DFT results

We ran DFT-HSE06 on V4GaGe [P4/mmm] (+1% biaxial strain in the (001) plane) and found that its lowest q = 0 optical phonon frequency ν_opt (minus sign if imaginary) is 133.1 cm^-1.
When YScIn2N4 [P2/m] (-1.2% biaxial strain in the (001) plane) is calculated with DFT-r2SCAN, the lattice parameter along the a axis is 5.580 Å, the cell length b is 3.306 Å, the unit-cell parameter c is 5.813 Å, the crystallographic density Dx is 6.894 g/cm3, the ⟨dNN⟩ is 2.307 Å and the shortest center-to-vertex distance in the N coordination polyhedron is 2.283 Å.
We ran SevenNet-l3i5 (machine-learned potential) on Pb3S2Se [P4/mmm] and found that its mean atomic volume is 28.1 Å3/atom.
We ran DFT-PBEsol on Al1 Fe6 Ga1 Si4 [I4/mmm] and found that its DOS within ~0.4 eV of EF is 0.634 states/eV per atom.